Computed values

| Compound | System | Theory | Remark | Result |
|---|---|---|---|---|
| TiN(111)/orthorhombic Hf0.5Zr0.5O2/TiN(111) stack with 5.6 additional O atoms per nm² | N atom (bonded to 6 Ti at 2.08 to 2.15 Å; 3.0 Å from the defect's centre; 1.1 Å into the electrode from the electrode's outer plane that the polarization points away from) at an O vacancy (1.3 Å outside the electrode's outer plane that the polarization points away from) in a stack | r2SCAN ΔSCF | atoms' shifts narrowly missed their lab check; one small model of the interface; the oxide has a head-to-head domain wall | core-level N 1s binding-energy shift (relative to the same atom without the defect) -0.09 eV |
| a-SiO2 functionalized with OH at 4.1 groups/nm² | N atom (in a molecule with no bond to the surface; bonded to H, C and Si) of intact adsorbed SiH2(NHtBu)2, coverage = 0.69/nm2 | PBEsol ΔSCF on r2SCAN+rVV10 geometries | not checked against measurements; one small patch, and a learned potential made the glass; the surface is metastable, as it has a lower form | core-level N 1s binding-energy shift (relative to N bonded to H, C and Si in gaseous SiH2(NHtBu)2) -0.19 eV |